Simulation summary

Calculations on the recoil ejection of MoCl from the surface of initially bare Mo(110), then modified (added Cl: 3.6 per nm²) (kick along the outward normal to the group MoCl as a whole with ligands that it shared with its neighbours, which has 10 Mo-Mo and 2 Cl-Mo bonds to the surface and whose Mo lies 1.92 Å below the highest atom, 0.84 nm² cell at 0 K, one trajectory after a recoil of 9.604 eV) with r2SCAN molecular dynamics yield a magnetic moment within the MoCl's atomic spheres (at 146.63 fs) of 3.92 μB, a magnetic moment within the MoCl's atomic spheres (at 186.82 fs) of 3.93 μB and a magnetic moment within the MoCl's atomic spheres (at 235.14 fs) of 4.06 μB.